formula & symmetry & case & functional & defect formation energy [eV] \\
\hline
dimolybdenum nitride (Mo$_2$N) & Pmmn, #59 & neutral nitrogen-site vacancy (V$_{N}$), under nitrogen-rich conditions & r2SCAN & 1.69 \\